First-principles data

The (110) face of AlO4W (space group C2/m) (9.7 Å thick) was studied in HSE, where its mean distance to the nearest neighbour equals 1.852 Å, its distance between the film's outermost nuclei equals 8.600 Å and its shortest distance between two atoms equals 1.811 Å.
The (11-20) surface of Sc2SiS (space group R-3m) (7.4 Å film) was studied in r²SCAN, where its mean distance to the nearest neighbour equals 2.569 Å, its distance between the film's outermost nuclei equals 6.029 Å and its shortest distance between two atoms equals 2.544 Å.
Within HSE, the (10-10) face of AlO3Si (space group P-31m) (4.1 Å thick) is found to have a mean distance to the nearest neighbour of 1.691 Å, a distance between the film's outermost nuclei of 2.747 Å and a shortest distance between two atoms of 1.662 Å.
The (10-11) face of Sr4Te3 (space group R-3m) (11.9 Å thick) was studied in r²SCAN, where its mean distance to the nearest neighbour equals 3.249 Å, its distance between the film's outermost nuclei equals 10.98 Å and its shortest distance between two atoms equals 3.114 Å.
Within r²SCAN, the (11-20) face of RhS2Te (space group R-3m) (7.1 Å thick) is found to have a mean distance to the nearest neighbour of 2.386 Å, a distance between the film's outermost nuclei of 5.262 Å and a shortest distance between two atoms of 2.229 Å.
The (110) face of CoLaP2Pd (space group P4/nmm) (6.2 Å thick) was studied in r²SCAN, where its mean distance to the nearest neighbour equals 2.427 Å, its distance between the film's outermost nuclei equals 4.328 Å and its shortest distance between two atoms equals 2.181 Å.
Within r²SCAN, the (100) face of Co2NiPd (space group I-4m2) (7.3 Å thick) is found to have a mean distance to the nearest neighbour of 2.457 Å, a distance between the film's outermost nuclei of 5.788 Å and a shortest distance between two atoms of 2.404 Å.
Within HSE, the (100) face of BaFS (space group C2/m) (11.7 Å thick) is found to have a mean distance to the nearest neighbour of 2.395 Å, a distance between the film's outermost nuclei of 10.61 Å and a shortest distance between two atoms of 2.084 Å.
Within r²SCAN, the (001) face of Au4Cu4Ge (space group I4/mmm) (5.7 Å thick) is found to have a mean distance to the nearest neighbour of 2.615 Å, a distance between the film's outermost nuclei of 3.836 Å and a shortest distance between two atoms of 2.486 Å.
The (10-10) face of AsCrTi (space group P-62m) (11.4 Å thick) was studied in GGA-PBEsol, where its mean distance to the nearest neighbour equals 2.452 Å, its distance between the film's outermost nuclei equals 9.808 Å and its shortest distance between two atoms equals 2.337 Å.
Within r²SCAN, the (10-11) face of Ge4Pd2Pt (space group R-3m) (13.5 Å thick) is found to have a mean distance to the nearest neighbour of 2.512 Å, a distance between the film's outermost nuclei of 11.96 Å and a shortest distance between two atoms of 2.457 Å.
A two-dimensional crystal of GeS6Sn5 was studied in GGA-PBEsol, where its mean distance to the nearest neighbour equals 2.521 Å, its height between the outermost atoms equals 2.902 Å, its lattice constant a equals 5.710 Å, its lattice constant b equals 8.986 Å, its mean distance from Ge to its 3 nearest neighbours equals 2.472 Å and its mean distance from Sn to its 3 nearest neighbours equals 2.692 Å.